{"compound": "Nb3Ni2Si", "space_group": "Fd-3m", "system": "r2SCAN structure", "method": "DFT-HSE06", "⟨v_F⟩ [×10⁵ m/s]": 1.76}
{"compound": "cubic LaRhSi", "space_group": "P213, No. 198", "system": "r2SCAN structure", "method": "r2SCAN+SOC", "⟨v_F⟩ [×10⁵ m/s]": 3.79}
{"compound": "Chevrel phase InMo6Se8", "system": "r2SCAN structure", "method": "r2SCAN+SOC", "⟨v_F⟩ [×10⁵ m/s]": 1.57}
{"compound": "α2-Au3Zn", "system": "r2SCAN structure, axes c < b < a", "method": "r2SCAN+SOC", "⟨v_F⟩ [×10⁵ m/s]": 8.86}
{"compound": "Zr2PbC MAX phase", "system": "r2SCAN structure", "method": "DFT-HSE06", "⟨v_F⟩ [×10⁵ m/s]": 7.82}
{"compound": "tetragonal ScCu2", "space_group": "I4/mmm, No. 139", "system": "r2SCAN structure", "method": "DFT-PBEsol", "⟨v_F⟩ [×10⁵ m/s]": 5.87}
{"compound": "orthorhombic Ru2Si", "space_group": "Pnma, No. 62", "system": "r2SCAN structure, axes b < a < c", "method": "DFT-HSE06", "⟨v_F⟩ [×10⁵ m/s]": 4.21}
{"compound": "hexagonal YAuSn", "space_group": "P63mc, No. 186", "system": "r2SCAN structure", "method": "LAK", "⟨v_F⟩ [×10⁵ m/s]": 5.64}
{"compound": "D88 Zr5Si3", "system": "r2SCAN structure", "method": "LAK", "⟨v_F⟩ [×10⁵ m/s]": 4.23}
{"compound": "BaGa4", "space_group": "I4/mmm", "system": "r2SCAN structure", "method": "DFT-r2SCAN", "⟨v_F⟩ [×10⁵ m/s]": 9.09}
{"compound": "LaNiSi2", "space_group": "Cmcm", "system": "r2SCAN structure, axes c < a < b", "method": "DFT-PBEsol", "⟨v_F⟩ [×10⁵ m/s]": 5.44}
{"compound": "LaFe4P12", "space_group": "Im-3", "system": "r2SCAN structure", "method": "DFT-PBEsol", "⟨v_F⟩ [×10⁵ m/s]": 1.89}
{"compound": "orthorhombic SrPd4B", "space_group": "Pnma, No. 62", "system": "r2SCAN structure, axes b < a < c", "method": "r2SCAN+SOC", "⟨v_F⟩ [×10⁵ m/s]": 5.18}
{"compound": "hexagonal MoAl5", "space_group": "P6322, No. 182", "system": "r2SCAN structure", "method": "LAK", "⟨v_F⟩ [×10⁵ m/s]": 7.61}
{"compound": "BaNi2Ge2", "space_group": "I4/mmm", "system": "r2SCAN structure", "method": "LAK", "⟨v_F⟩ [×10⁵ m/s]": 5.91}
{"compound": "Lu3Ni8Al", "space_group": "P63/mmc", "system": "r2SCAN structure", "method": "DFT-r2SCAN", "⟨v_F⟩ [×10⁵ m/s]": 2.18}